Computed values

Ga2MgRh4V [#123]; r²SCAN; density 9.45 g/cm³
O6Sr2TiV [#12]; r2SCAN+U; density 5.25 g/cm³